First-principles data

crystal & case & functional & remark & standard deviation over sites at the top of the valence band of the formation energy (charge +2) [eV] \\
\hline
self-trapped hole center in the peroxide configuration (q = +2) in a low-density (5.53 g/cm³) a-InGaZnO4 model & Fermi level at the conduction band minimum, against the perfect film & DD-PBE0 & a learned potential made the glass; not checked against measurements, and a related check on crystals missed & 0.35 \\